DFT results

According to PBEsol, lanthanum tungsten nitride (LaWN$_3$) (No. 12) has a formation energy of -1.0 eV atom⁻¹.
According to OFR2, BaNb$_2$O$_8$Pb$_2$ (No. 160) has a formation energy of -2.3 eV atom⁻¹.